First-principles data

* CdMn3O4 (P-43m): r2SCAN+U maximum local magnetic moment 4.04 μB, magnetisation μ0M 0.00 T, energy gain of the FM state over the most stable alternative spin configuration -100 meV per magnetic atom
* Mn₃HgB (Pm3̄m): DFT-r2SCAN maximum local magnetic moment 3.20 μB, magnetisation μ0M 1.66 T, abs((N_↑ − N_↓)/(N_↑ + N_↓)) at EF 4 %, energy gain of the FM state over the most stable alternative spin configuration 46 meV per magnetic atom
* MgCoRh2 (Fm-3m): DFT-r2SCAN maximum local magnetic moment 2.44 μB, magnetisation μ0M 0.81 T, abs((N_↑ − N_↓)/(N_↑ + N_↓)) at EF 81 %, energy gain of the FM state over the most stable alternative spin configuration 60 meV per magnetic atom
* K₂IrBr₂F₄ (C2/m): DFT-r2SCAN (remark: the magnetic order is undecided) maximum local magnetic moment 0.53 μB, magnetisation μ0M 0.06 T, energy gain of the FM state over the most stable alternative spin configuration 0.0 meV per magnetic atom
* Ti₆CuAl (P6̄m2): DFT-PBE maximum local magnetic moment 0.15 μB, magnetisation μ0M 0.08 T, abs((N_↑ − N_↓)/(N_↑ + N_↓)) at EF 11 %, energy gain of the FM state over the most stable alternative spin configuration 2 meV per magnetic atom
* LiCo₂O₄ (Imma): r2SCAN+U maximum local magnetic moment 2.78 μB, magnetisation μ0M 0.00 T, energy gain of the FM state over the most stable alternative spin configuration -13.2 meV per magnetic atom
* Li₂NpTe₂ (I4/mmm): DFT-PBE maximum local magnetic moment 4.32 μB, magnetisation μ0M 0.49 T, abs((N_↑ − N_↓)/(N_↑ + N_↓)) at EF 97 %, energy gain of the FM state over the most stable alternative spin configuration 2 meV per magnetic atom
* YCu₄Mn₃O₁₂ (Im3̄): DFT-r2SCAN maximum local magnetic moment 3.22 μB, magnetisation μ0M 0.00 T, energy gain of the FM state over the most stable alternative spin configuration -94 meV per magnetic atom
* Cr₃TeBr₄Cl₃ (P3m1): r2SCAN+rVV10 maximum local magnetic moment 2.85 μB, magnetisation μ0M 0.00 T, energy gain of the FM state over the most stable alternative spin configuration -1.8 meV per magnetic atom
* LaNi3 (R-3m): DFT-r2SCAN (remark: the magnetic order is undecided) maximum local magnetic moment 0.19 μB, magnetisation μ0M 0.06 T, abs((N_↑ − N_↓)/(N_↑ + N_↓)) at EF 54 %, energy gain of the FM state over the most stable alternative spin configuration 0.0 meV per magnetic atom
* CaCoN (P4₂/mmc): DFT-r2SCAN maximum local magnetic moment 1.40 μB, magnetisation μ0M 0.00 T, energy gain of the FM state over the most stable alternative spin configuration -241 meV per magnetic atom
* NbW7O24 (P1): DFT-r2SCAN (remark: the magnetic order is undecided) maximum local magnetic moment 0.10 μB, magnetisation μ0M 0.02 T, abs((N_↑ − N_↓)/(N_↑ + N_↓)) at EF 56 %, energy gain of the FM state over the most stable alternative spin configuration 1 meV per magnetic atom
* CeIrGe (Pnma): DFT-r2SCAN maximum local magnetic moment 0.61 μB, magnetisation μ0M 0.17 T, abs((N_↑ − N_↓)/(N_↑ + N_↓)) at EF 49 %, energy gain of the FM state over the most stable alternative spin configuration 10 meV per magnetic atom
* TlMn₂FeSe₄ (P2): DFT-r2SCAN maximum local magnetic moment 4.07 μB, magnetisation μ0M 0.25 T, energy gain of the FM state over the most stable alternative spin configuration -471.5 meV per magnetic atom
* Tm₃AuN (Cmcm): DFT-r2SCAN (remark: 4f moments left out) maximum local magnetic moment 0.11 μB, magnetisation μ0M 0.11 T, abs((N_↑ − N_↓)/(N_↑ + N_↓)) at EF 23 %
* RbScBr₃ (P6₃/mmc): DFT-r2SCAN maximum local magnetic moment 0.06 μB, magnetisation μ0M 0.01 T, abs((N_↑ − N_↓)/(N_↑ + N_↓)) at EF 40 %